orthorhombic CaLaIr2Zn (Imm2)
functional: DFT (r2SCAN)
volume per atom: 21.1 Å^3/atom